First-principles data

1. amorphous Al2O3 with 7.2×10¹⁴ OH/cm², reaction O-H* + MoO2Cl2 → O-MoO2Cl* + HCl at a full inhibitor layer of acetic acid (bound by AcOH + OH* → C2H3O2* + H2O; 5.4 per nm²), less one molecule per cell,, cell footprint 1.11 nm², gas pressure set to 10 Pa: transition-state theory on optB88-vdW//r²SCAN+rVV10 (remark: not checked against measurements; one patch of a glass that a learned potential made; the reference layer relaxed to a lower form; the slab has a lower form; with estimated vibrations) Arrhenius activation energy of the reaction from the adsorbed state (400 °C) 1.33 eV, log10 of the rate constant of the reaction from the adsorbed state in s⁻¹ (400 °C) 3.2, log10 of the reverse rate constant in s⁻¹ (400 °C) 8.7, Arrhenius activation energy of desorption of the gaseous product (400 °C) 0.45 eV, log10 of the rate constant of desorption of the gaseous product in s⁻¹ (400 °C) 12.2, log10 of the reaction probability per collision (400 °C) -6.1
2. clean (111) facet of Cu, reaction [C6H5N]H* + SiH3(NiPr2) → [C6H5N]SiH3* + HNiPr2 (SiH3(NiPr2) = (diisopropylamino)silane) at a full inhibitor layer of aniline (bound by aniline → C6H6N* + ½ H2; 5.4 per nm²), less one molecule per cell,, cell footprint 1.48 nm², gas pressure set to 10 Pa: transition-state theory on r²SCAN+rVV10 (remark: not checked against measurements; a higher saddle may lie on the way; an unconfirmed saddle; other bonds change too; with estimated vibrations) Arrhenius activation energy of the reaction from the adsorbed state (250 °C) 1.64 eV, log10 of the prefactor of the reaction from the adsorbed state in s⁻¹ (250 °C) 12.4, log10 of the rate constant of the reaction from the adsorbed state in s⁻¹ (250 °C) -3.4, log10 of the reverse rate constant in s⁻¹ (250 °C) 7.4, log10 of the reaction probability per collision (250 °C) -18.4
3. amorphous SiO2 with 4.1×10¹⁴ OH/cm², reaction O-H* + Mo(PhEt)2 → O-Mo(PhEt)(PhEt·H)* (Mo(PhEt)2 = bis(ethylbenzene)molybdenum) at a full inhibitor layer of butylphosphonic acid (bound by BuPO3H2 + OH* → PC4H10O3* + H2O; 3.4 per nm²), less one molecule per cell,, cell footprint 1.45 nm², gas pressure set to 10 Pa: transition-state theory on rev-vdW-DF2//r²SCAN+rVV10 (remark: not checked against measurements; a spectator ligand has slipped on or left its metal; an unconfirmed saddle; one patch of a glass that a learned potential made; the slab has a lower form; with estimated vibrations) Arrhenius activation energy of the reaction from the adsorbed state (250 °C) 3.03 eV, log10 of the rate constant of the reaction from the adsorbed state in s⁻¹ (250 °C) -16.4, log10 of the reverse rate constant in s⁻¹ (250 °C) -3.6, log10 of the reaction probability per collision (250 °C) -27.9
4. amorphous HfO2 with 6.7 OH per nm², reaction PH2(tBu) → C4H10P* + H* (by P-H scission, with the H going to the surface's O; PH2(tBu) = (tert-butyl)phosphine), 1.19 nm² cell, gas at 10 Pa: transition-state theory on ωB97M-V//r²SCAN+rVV10 (remark: r2SCAN+rVV10 missed its lab check on sticking probabilities; one patch of a glass that a learned potential made; other bonds change too) Arrhenius activation energy of the reaction from the adsorbed state (250 °C) 1.21 eV, log10 of the rate constant of the reaction from the adsorbed state in s⁻¹ (250 °C) 0.6, log10 of the reverse rate constant in s⁻¹ (250 °C) 10.2, log10 of the forward rate per site in s⁻¹, ignoring the reverse reaction (250 °C) -2.8
5. clean (110) facet of W, reaction HfCl4 → HfCl4* (between the inhibitors) at a full inhibitor layer of (dimethylamino)trimethylsilane (bound by SiMe3(NMe2) → SiC5H14N* + ½ H2; 2.0 per nm²), cell footprint 1.48 nm², gas pressure set to 10 Pa: transition-state theory on rev-vdW-DF2//r²SCAN+rVV10 (remark: not checked against measurements; from a constrained structure, not a true saddle; the inhibitors move aside, over an unknown barrier; the top may be a constrained point on the way into the layer; with estimated vibrations) Arrhenius activation energy of the reaction from the adsorbed state (250 °C) 0.50 eV, log10 of the rate constant of the reaction from the adsorbed state in s⁻¹ (250 °C) 7.4, log10 of the reverse rate constant in s⁻¹ (250 °C) -1.9, log10 of the reaction probability per collision (250 °C) -7.0
6. clean (0001) facet of Ru, reaction Ru(EtCp)2 → C14H17Ru* + H* (by C-H scission; Ru(EtCp)2 = bis(ethylcyclopentadienyl)ruthenium) at a full inhibitor layer of trimethoxy(propyl)silane (bound by Si(nPr)(OMe)3 → SiC6H15O3* + ½ H2; 1.9 per nm²), cell footprint 1.57 nm², gas pressure set to 10 Pa: transition-state theory on rev-vdW-DF2//r²SCAN+rVV10 (remark: not checked against measurements; an unconfirmed saddle; with estimated vibrations) Arrhenius activation energy of the reaction from the adsorbed state (250 °C) 1.75 eV, log10 of the rate constant of the reaction from the adsorbed state in s⁻¹ (250 °C) -4.0, log10 of the reverse rate constant in s⁻¹ (250 °C) 2.5, log10 of the reaction probability per collision (250 °C) -16.1
7. amorphous Ta2O5 with 4.7×10¹⁴ OH/cm², reaction O-[C4H12NSi]* + Ru(EtCp)2 → O-Ru(EtCp)* + [C4H12NSi]EtCp (Ru(EtCp)2 = bis(ethylcyclopentadienyl)ruthenium) at a full inhibitor layer of bis(dimethylamino)dimethylsilane (bound by SiMe2(NMe2)2 + H* → SiC4H12N* + C2H7N; 3.1 per nm²), cell footprint 1.27 nm², gas pressure set to 10 Pa: transition-state theory on r²SCAN+rVV10 (remark: not checked against measurements; from a constrained structure, not a true saddle; one patch of a glass that a learned potential made; the slab has a lower form; with estimated vibrations) Arrhenius activation energy of the reaction from the adsorbed state (250 °C) 5.78 eV, log10 of the prefactor of the reaction from the adsorbed state in s⁻¹ (250 °C) 12.0, log10 of the rate constant of the reaction from the adsorbed state in s⁻¹ (250 °C) -43.7, log10 of the reaction probability per collision (250 °C) -56.9
8. amorphous InGaZnO4 with 6.9×10¹⁴ OH/cm², reaction O-H* + HfCl4 → O-HfCl3* + HCl at a full inhibitor layer of (dimethylamino)trimethylsilane (bound by SiMe3(NMe2) + H* → SiC3H9* + C2H7N; 3.4 per nm²), cell footprint 1.16 nm², gas pressure set to 10 Pa: transition-state theory on optB88-vdW//r²SCAN+rVV10 (remark: not checked against measurements; from a constrained structure, not a true saddle; one patch of a glass that a learned potential made; the slab has a lower form; the true top may be higher; with estimated vibrations) Arrhenius activation energy of the reaction from the adsorbed state (250 °C) 1.60 eV, log10 of the rate constant of the reaction from the adsorbed state in s⁻¹ (250 °C) -4.9, log10 of the reaction probability per collision (250 °C) -17.7
9. a-Si3N4 with an areal density of 4.3 per nm² for NH2 and 4.3 per nm² for NH, reaction [C7H5O2]* + HfCl4 → Cl* + [C7H5O2]HfCl3 at a full inhibitor layer of benzoic acid (bound by PhCOOH + NH2* → C7H5O2* + NH3; 4.3 per nm²), cell footprint 1.16 nm², gas pressure set to 10 Pa: transition-state theory on ωB97M-V//r²SCAN+rVV10 (remark: not checked against measurements; a higher saddle may lie on the way; its edge-sharing tetrahedra may be unusually reactive; one patch of a glass that a learned potential made; the slab has a lower form; with estimated vibrations) Arrhenius activation energy of the reaction from the adsorbed state (250 °C) 2.46 eV, log10 of the rate constant of the reaction from the adsorbed state in s⁻¹ (250 °C) -12.9, log10 of the reverse rate constant in s⁻¹ (250 °C) -2.7, log10 of the reaction probability per collision (250 °C) -25.7
10. bare TiN(100) surface, reaction Mo(NtBu)2(NMe2)2 → Mo(NtBu)2(NMe2)* + NMe2* (Mo(NtBu)2(NMe2)2 = bis(tert-butylimido)bis(dimethylamido)molybdenum) at a full inhibitor layer of acetic acid (bound by AcOH → C2H3O2* + ½ H2; 5.6 per nm²), less one molecule per cell,, cell footprint 1.78 nm², gas pressure set to 10 Pa: transition-state theory on r²SCAN+rVV10 (remark: not checked against measurements; a structure isn't fully relaxed; from a constrained structure, not a true saddle; with estimated vibrations) Arrhenius activation energy of the reaction from the adsorbed state (250 °C) 2.07 eV, log10 of the prefactor of the reaction from the adsorbed state in s⁻¹ (250 °C) 8.6, log10 of the rate constant of the reaction from the adsorbed state in s⁻¹ (250 °C) -11.3, log10 of the reverse rate constant in s⁻¹ (250 °C) 2.1, log10 of the forward rate per site in s⁻¹, ignoring the reverse reaction (250 °C) -17.1
11. bare Mo(110), reaction [CHO2]* + Mo(CO)6 → [CHO2]Mo(CO)5* + CO at a full inhibitor layer of HCOOH (bound by HCOOH → CHO2* + ½ H2; 7.2 per nm²), 1.54 nm² cell, gas at 10 Pa: transition-state theory on rev-vdW-DF2//r²SCAN+rVV10 (remark: not checked against measurements; with estimated vibrations) Arrhenius activation energy of the reaction from the adsorbed state (250 °C) 1.52 eV, log10 of the rate constant of the reaction from the adsorbed state in s⁻¹ (250 °C) -5.7, log10 of the reverse rate constant in s⁻¹ (250 °C) 7.8, log10 of the reaction probability per collision (250 °C) -20.3